Calculations on CrO₆Ti₂ (P4₂/mnm) with HSE06 (remark: the magnetic order is undecided) yield a largest atom-resolved magnetic moment of 1.70 μB, a volume magnetization μ0M of 0.26 T and an E(lowest non-FM order) − E(FM) of 1 meV per magnetic atom. Calculations on BaBiIrLiO₆ (Cm) with HSE06 yield a V/N of 13.9 Å3/atom. With r2SCAN, we obtain for GeO₄Ti (Cmcm) a density of 4.40 g/cm^3, a signed distance to the hull of all other phases (positive above) of 137 meV per atom and an E_coh of 5.76 eV per atom. With r2SCAN, we obtain for Fe4Co8Al3P (R-3m) a largest atom-resolved magnetic moment of 3.02 μB, a volume magnetization μ0M of 1.42 T, an absolute value of the spin polarization at EF of 100 % and an E(lowest non-FM order) − E(FM) of 106 meV per magnetic atom. Calculations on KCaLaGd2Y2O5Cl6 (Cm) with r2SCAN yield a shear modulus G of 16 GPa and a Young's modulus of elasticity of 42 GPa. Calculations on NiScGa2S5 (P3m1) with r2SCAN+rVV10 yield a calculated bandgap energy of 0.00 eV. Calculations on Ba2Sc2Te5 (Pnma) with r2SCAN yield a heat of formation of -1.68 eV per atom. Calculations on Rb3TlCu2Ti3Se8 (R-3m) (double counting: fixed, bands: pbesol, kelvin: 600) with PBEsol+DMFT at 600 K with a fixed double counting, paramagnetic yield a charge gap of the paramagnetic DMFT solution of 0.0 eV, a ratio of the DMFT effective mass to the band mass of 1.66, a Sommerfeld coefficient γ per formula unit from DMFT of 46.3 mJ/(mol K²), a largest long-lived local moment of the paramagnet along a single axis from dynamical mean-field theory of 0.55 μB and a largest equal-time local moment ⟨m_z²⟩^(1/2) from dynamical mean-field theory (DMFT) of 1.53 μB. Calculations on MnNiSc₆ (P-4) with r2SCAN yield a heat of formation of -0.07 eV per atom. Calculations on TaWO4 (I41md) with r2SCAN yield a bulk modulus B of 287 GPa. With r2SCAN+rVV10, we obtain for CsF₂₆InZr₆ (P3m1) a heat of formation of -3.88 eV per atom. With r2SCAN+rVV10, we obtain for CuHfO₅Sn (P2₁) a V/N of 11.7 Å3/atom.